Computed values

We ran r2SCAN meta-GGA on CuGd3S7Sn (P6_3, hexagonal) (at 300 kelvin) and found that its median free path (heat carriers) is 23 nm, its median speed (heat carriers) is 1.9 km/s and its median lifetime (heat carriers) is 12 ps.
We ran r2SCAN meta-GGA on CaZn3F8 (Cm) and found that its strongest infrared line is 360 cm-1, its strongest infrared line's intensity is 345 km/mol, its total infrared intensity is 2807 km/mol and its highest polar longitudinal frequency is 546 cm-1.
We ran r2SCAN meta-GGA on CK3O8V (Cm, monoclinic) (remark: signs depend on the cell's orientation) and found that its piezoelectric stress coefficient (e11) is -0.05 C/m², its piezoelectric stress coefficient (e12) is -0.19 C/m², its piezoelectric stress coefficient (e13) is 0.15 C/m², its piezoelectric stress coefficient (e15) is 0.12 C/m², its piezoelectric stress coefficient (e24) is -0.06 C/m² and its piezoelectric stress coefficient (e26) is -0.15 C/m².
When electron carriers in Br12CoSc7 (R-3, rhombohedral) is calculated with HSE06 + spin-orbit coupling (remark: The electrons are so heavy that they may hop rather than move in bands, which the calculation assumes), the Seebeck coefficient at 300 K (doping 1e+18 per cm³) is -712 μV/K, the Seebeck coefficient at 300 K (doping 1e+19 per cm³) is -514 μV/K, the Seebeck coefficient at 300 K (doping 1e+20 per cm³) is -314 μV/K and the Seebeck coefficient at 300 K (doping 1e+21 per cm³) is -101 μV/K.
When holes in ordered Cd0.5Zn0.5S (P-4m2, tetragonal) is calculated with HSE06 + spin-orbit coupling, the Seebeck coefficient at 900 K (doping 1e+18 per cm³) is 723 μV/K, the Seebeck coefficient at 900 K (doping 1e+19 per cm³) is 525 μV/K, the Seebeck coefficient at 900 K (doping 1e+20 per cm³) is 332 μV/K and the Seebeck coefficient at 900 K (doping 1e+21 per cm³) is 163 μV/K.
When lanthanum tantalum oxynitride (Fmmm, orthorhombic) is calculated with HSE06 + spin-orbit coupling, the undoped conductivity over relaxation time (a, 900 K) is 0.00027 ×10¹⁸ per Ω m s, the undoped conductivity over relaxation time (b, 900 K) is 0.0012 ×10¹⁸ per Ω m s and the undoped conductivity over relaxation time (c, 900 K) is 0.0014 ×10¹⁸ per Ω m s.
When Ca9O2F14 (P-3) (at 300 K) is calculated with r2SCAN meta-GGA, the frequency below which heat is carried (50%) is 61 cm-1 and the frequency below which heat is carried (90%) is 177 cm-1.
We ran r2SCAN meta-GGA on germanium(IV) oxide (C2, monoclinic) (remark: signs depend on the cell's orientation) and found that its ions' part of the Pockels coefficient (r43) is -0.45 pm/V, its ions' part of the Pockels coefficient (r32) is -0.34 pm/V, its ions' part of the Pockels coefficient (r22) is 0.33 pm/V, its ions' part of the Pockels coefficient (r61) is 0.43 pm/V, its ions' part of the Pockels coefficient (r41) is 0.21 pm/V and its ions' part of the Pockels coefficient (r12) is 0.11 pm/V.